First-principles data

V₃Hf₄Ga (space group Pmmm) | MACE-MPA-0 (machine-learned potential) | cell volume per atom: 18.0 Å3/atom
TaCoS2 (space group P21/c), at 6 GPa | rev-vdW-DF2 | cell volume per atom: 15.7 Å3/atom
NiTiO₃ (nickel titanate) (space group R-3), R-3-type order, 62% pairs of dissimilar atoms | PET-OMat-S (machine-learned potential) (remark: not the ground state) | cell volume per atom: 10.6 Å3/atom
Ir₃CuAl₄ (space group P4/mmm) | SevenNet-0 (machine-learned potential) | cell volume per atom: 13.6 Å3/atom